Simulation summary

[DFT-PBEsol] Zn2NiFe in P4/mmm, Pd substitutional on Ni, on 1 of 8 sublattice sites: density of states within about 0.4 eV of the Fermi level = 0.583 states/eV per atom, spin polarisation near the Fermi level = -39.67 %, net spin moment of the cell = 17.82 μB, largest spin moment on one atom = 2.381 μB
[TASK] Hf3Ti4N7 in I4mm: density of states within about 0.4 eV of the Fermi level = 0.377 states/eV per atom
[vdW-DF3-opt2] AuAgTe in C2/m, S substitutional on Te, doped with 12.5% sulfur: density of states within about 0.4 eV of the Fermi level = 0.209 states/eV per atom
[MS-PBEl] Ni5GeAs in P4/mmm: density of states within about 0.4 eV of the Fermi level = 0.543 states/eV per atom
[optB86b-vdW] Ag4Pd2Ca in I4/mmm, neutral Ag interstitial, calculated in a cell of 28 atoms: density of states within about 0.4 eV of the Fermi level = 0.357 states/eV per atom
[DFT-r2SCAN] ZnCuHf in P31m, Cd substitutional on Cu (next to 6 Hf and 3 Zn), on 1 of 9 sublattice sites: density of states within about 0.4 eV of the Fermi level = 0.539 states/eV per atom
[DFT-r2SCAN] Ti3Ta4C7 in R3m: density of states within about 0.4 eV of the Fermi level = 0.276 states/eV per atom
[DFT (LDA)] InAg2Y5 in I4/mcm, neutral O in an interstitial position, calculated in a cell of 32 atoms: density of states within about 0.4 eV of the Fermi level = 1.197 states/eV per atom
[DFT-PBEsol] Sc3YC2S2 in P3m1, As substitutional on S (next to 3 Sc and 3 Y), doped with 12.5% arsenic: density of states within about 0.4 eV of the Fermi level = 0.203 states/eV per atom
[DFT-r2SCAN] Cu2LaSrSb2 in P-3m1, K substitutional on La, on 1 of 4 sublattice sites: density of states within about 0.4 eV of the Fermi level = 0.325 states/eV per atom
[BLYP] Mo2W4Nb5Ta in I4mm: density of states within about 0.4 eV of the Fermi level = 0.701 states/eV per atom
[DFT-PBEsol] ZrHf2Sc3N6 in C2/m: density of states within about 0.4 eV of the Fermi level = 0.239 states/eV per atom, shear modulus (Hill average) = 179.9 GPa, Young's modulus (Hill average) = 432.8 GPa, Poisson's ratio (Hill average) = 0.203, longitudinal speed of sound in a polycrystal = 7.695 km/s, transverse speed of sound in a polycrystal = 4.697 km/s
[MS-PBEl] Ti5Ta2Nb in Fmm2, neutral Ti vacancy (site 1 of 3), 32-atom cell: density of states within about 0.4 eV of the Fermi level = 1.419 states/eV per atom
[DFT-r2SCAN] tungsten digermanide (WGe2) in I4/mmm: density of states within about 0.4 eV of the Fermi level = 0.228 states/eV per atom
[DFT-r2SCAN] Al6AgCu3Sc2 in P-6m2: density of states within about 0.4 eV of the Fermi level = 0.279 states/eV per atom, energy of mixing from ScCu2Al3 and ScAg2Al3 in the P6/mmm structure = 8.579 meV/atom
[BEEF-vdW] Al3NiNb2 in P63/mmc (remark: doubtful: the average over energy may be far from the value at the Fermi level itself, and can even change the other way): density of states within about 0.4 eV of the Fermi level = 0.506 states/eV per atom
[r2SCAN+SOC] Cu3Sr2O5 in Cmmm, Lu substitutional on Sr, on 1 of 8 sublattice sites: density of states within about 0.4 eV of the Fermi level = 0.250 states/eV per atom
[DFT-PBEsol] Sn7Pd5 in I4mm, neutral Pd vacancy defect (10-fold site), calculated in a cell of 36 atoms: density of states within about 0.4 eV of the Fermi level = 0.386 states/eV per atom
[HSEsol] LaIr2Zn2B in P4/mmm, neutral La vacancy, 24-atom cell: density of states within about 0.4 eV of the Fermi level = 0.310 states/eV per atom
[DFT-HSE06] BiSn2Pt9 in P4/mmm, neutral Pt vacancy defect (site 1 of 4), calculated in a cell of 24 atoms: density of states within about 0.4 eV of the Fermi level = 0.313 states/eV per atom
[MS0] Pt2VTa in C2/m: density of states within about 0.4 eV of the Fermi level = 0.777 states/eV per atom
[AM05] Zn2AgMg4Sr in R-3m, In substitutional on Ag, on 1 of 4 sublattice sites: density of states within about 0.4 eV of the Fermi level = 0.439 states/eV per atom
[DFT-r2SCAN] Cu3SbSe4 in I-42m, Pt substitutional on Sb, on 1 of 4 sublattice sites: density of states within about 0.4 eV of the Fermi level = 0.385 states/eV per atom
[DFT-PBEsol] WV4Zr in F-43m, neutral vanadium vacancy defect, calculated in a cell of 24 atoms: density of states within about 0.4 eV of the Fermi level = 1.174 states/eV per atom
[DFT (LDA)] Co3Ru3Ta2 in P-4m2: density of states within about 0.4 eV of the Fermi level = 1.132 states/eV per atom
[DFT-HSE06] TaTiC in R3m, neutral Ti vacancy defect (site 1 of 2), calculated in a cell of 24 atoms: density of states within about 0.4 eV of the Fermi level = 0.370 states/eV per atom
[DFT-r2SCAN] AuAg2Sn in P4/mmm, neutral Ag-on-Au antisite, 32-atom cell: density of states within about 0.4 eV of the Fermi level = 0.291 states/eV per atom
[r2SCAN+rVV10] AlTi4C3 in P63/mmc, Ni substitutional on Al, doped with 16.7% nickel: density of states within about 0.4 eV of the Fermi level = 0.326 states/eV per atom
[DFT-PBEsol] PtRh3La2P4 in C222, neutral La vacancy defect, calculated in a cell of 30 atoms: density of states within about 0.4 eV of the Fermi level = 0.558 states/eV per atom
[BLYP] Ag2PO4 in I4/mmm, neutral H in an interstitial position, calculated in a cell of 28 atoms: density of states within about 0.4 eV of the Fermi level = 0.357 states/eV per atom
[TM] Pb3Zr5 in P63/mcm, Mg substitutional on Pb, on 1 of 12 sublattice sites: density of states within about 0.4 eV of the Fermi level = 0.720 states/eV per atom
[r2SCAN+SOC] Ni3PtSi4 in P21/m, Sb substitutional on Si (next to 6 Ni and 2 Si), on 1 of 16 sublattice sites: density of states within about 0.4 eV of the Fermi level = 0.305 states/eV per atom